| Compound | Symmetry | Case | Method | Remark | Result |
|---|---|---|---|---|---|
| hexagonal TaSi₂ | P6₂22 | F at a vacancy trap on the Si sublattice, F coordinated by 1 Si and 1 Ta | r2SCAN+rVV10 on rescaled r2SCAN geometries | not checked against measurements | vacancy trapping energy of interstitial fluorine neglecting zero-point energy (positive when trapping is favorable) 2.81 eV; F–vacancy binding energy (relative to interstitial F, positive for attraction, with r2SCAN ZPE correction) 2.83 eV |
| trigonal Ta₂N | P3̄1m | F at a vacancy trap on the N sublattice, lowest-energy N site, F coordinated by 4 Ta and 2 N | PBEsol on rescaled r2SCAN geometries | not checked against measurements; includes the vacancy's move to another kind of site | vacancy trapping energy of interstitial fluorine neglecting zero-point energy (positive when trapping is favorable) 0.79 eV; F–vacancy binding energy (relative to interstitial F, positive for attraction, with r2SCAN ZPE correction) 0.79 eV |
| tetragonal Ru₂Al₃ | I4/mmm | F at a vacancy trap on the Ru sublattice, nearest neighbors of F: 5 Al | PBEsol on rescaled r2SCAN geometries | not checked against measurements | vacancy trapping energy of interstitial fluorine neglecting zero-point energy (positive when trapping is favorable) 3.04 eV; F–vacancy binding energy (relative to interstitial F, positive for attraction, with r2SCAN ZPE correction) 3.05 eV |
| cubic Mo₃Si | Pm3̄n | F at a vacancy trap on the Si sublattice, nearest neighbors of F: 5 Mo | PBEsol on rescaled r2SCAN geometries | not checked against measurements | vacancy trapping energy of interstitial fluorine neglecting zero-point energy (positive when trapping is favorable) 3.21 eV; F–vacancy binding energy (relative to interstitial F, positive for attraction, with r2SCAN ZPE correction) 3.23 eV |
| cubic AuAl₂ | Fm3̄m | F at a vacancy trap on the Al sublattice, nearest neighbors of F: 1 Al | RPBE on rescaled r2SCAN geometries | not checked against measurements | vacancy trapping energy of interstitial fluorine neglecting zero-point energy (positive when trapping is favorable) 0.77 eV |
| tetragonal CuAl₂ | I4/mcm | F at a vacancy trap on the Cu sublattice, nearest neighbors of F: 2 Al | r2SCAN+rVV10 on rescaled r2SCAN geometries | not checked against measurements; a site further from the vacancy may bind it more | vacancy trapping energy of interstitial fluorine neglecting zero-point energy (positive when trapping is favorable) -0.08 eV; F–vacancy binding energy (relative to interstitial F, positive for attraction, with r2SCAN ZPE correction) -0.07 eV |
| orthorhombic NiSi | Pnma | F at a vacancy trap on the Si sublattice, nearest neighbors of F: 3 Ni | RPBE on rescaled r2SCAN geometries | not checked against measurements | vacancy trapping energy of interstitial fluorine neglecting zero-point energy (positive when trapping is favorable) 2.16 eV; F–vacancy binding energy (relative to interstitial F, positive for attraction, with r2SCAN ZPE correction) 2.18 eV |
| tetragonal TiAl₃ | I4/mmm | F at a vacancy trap on the Al sublattice, lowest-energy Al site, F coordinated by 2 Ti and 2 Al | PBEsol on rescaled r2SCAN geometries | not checked against measurements | vacancy trapping energy of interstitial fluorine neglecting zero-point energy (positive when trapping is favorable) 1.80 eV; F–vacancy binding energy (relative to interstitial F, positive for attraction, with r2SCAN ZPE correction) 1.82 eV |
| cubic TaC | Fm3̄m | F at a vacancy trap on the C sublattice, F coordinated by 6 Ta and 12 C | r2SCAN meta-GGA | not checked against measurements | vacancy trapping energy of interstitial fluorine neglecting zero-point energy (positive when trapping is favorable) 4.80 eV; E_bind(F_i–vacancy) incl. ZPE (attraction positive) 4.83 eV |
| Ti2N | P42/mnm | F trapped at a vacancy of Ti, F next to 5 Ti and 2 N | r2SCAN+rVV10 on rescaled r2SCAN geometries | not checked against measurements | vacancy trapping energy of interstitial fluorine neglecting zero-point energy (positive when trapping is favorable) 1.31 eV; F–vacancy binding energy (relative to interstitial F, positive for attraction, with r2SCAN ZPE correction) 1.32 eV |
| cubic PtAl₂ | Fm3̄m | F at a vacancy trap on the Pt sublattice, nearest neighbors of F: 2 Al | r2SCAN+rVV10 on rescaled r2SCAN geometries | not checked against measurements; a lower, broken-up form of the interstitial isn't counted | vacancy trapping energy of interstitial fluorine neglecting zero-point energy (positive when trapping is favorable) 2.39 eV; F–vacancy binding energy (relative to interstitial F, positive for attraction, with r2SCAN ZPE correction) 2.40 eV |
| cubic ScAl | Pm3̄m | F at a vacancy trap on the Sc sublattice, F coordinated by 2 Al and 3 Sc | RPBE on rescaled r2SCAN geometries | not checked against measurements | vacancy trapping energy of interstitial fluorine neglecting zero-point energy (positive when trapping is favorable) 0.31 eV; F–vacancy binding energy (relative to interstitial F, positive for attraction, with r2SCAN ZPE correction) 0.30 eV |